Q: What does r2SCAN+rVV10 give for Gd1 I3 (space group C2/m)?
A: The effective valence band density of states (300 K) is 1.1e+20 per cm³ and the VB1–VB2 splitting in the spin channel of the VBM is 0.03 eV.

Q: What does r2SCAN+U give for Li4 Mn1 O6 Pt1 (space group C2)?
A: The effective valence band density of states (300 K) is 1e+20 per cm³, the VB1–VB2 splitting in the spin channel of the VBM is 0.30 eV and the energy separation between the spin-up and spin-down valence-band maxima is 0.03 eV.

Task: estimate the r2SCAN+rVV10 result for Ac1 Np2 Te6 Tl3 (space group C2/m).
Answer: effective valence band density of states (300 K) 5e+18 per cm³, VB1–VB2 splitting in the spin channel of the VBM 0.28 eV and energy separation between the spin-up and spin-down valence-band maxima 0.31 eV

Task: estimate the r2SCAN+U+rVV10 result for Br6 Cr1 Li1 Na2 (space group R3).
Answer: effective valence band density of states (300 K) 3.2e+20 per cm³, VB1–VB2 splitting in the spin channel of the VBM 0.00 eV and energy separation between the spin-up and spin-down valence-band maxima 0.06 eV